{"formula": "amorphous-phase InGaZnO4", "case": "O atom (bonded to 2 Ga and 2 Zn; to 1 Ga and 3 Zn without the defect; 2.36 Å from the defect) at interstitial H (charge -1; as H on metal; nearest metals Ga at 1.7 Å, Zn at 1.7 Å, Zn at 2.8 Å, Ga at 3.1 Å and Zn at 3.2 Å)", "xc": "HSE06 on r2SCAN geometries", "remark": "such values missed their lab check; a learned potential made the glass; usually not the lowest form at this charge", "C_Q(¹⁷O) [MHz]": -2.10}